Computed values

[r²SCAN+rVV10] geminal-silanol-terminated α-quartz SiO2(0001) (9.7 OH nm⁻²), etch step (*O)2SiF2 + CH2F2(g) → (*O)SiF3 + *OCH2F (CH2F2 breaking the Si-O back bond), 1.44 nm² supercell: change in the slab's outward dipole per simulation cell from the unreacted surface to the products before desorption = -0.12 e Å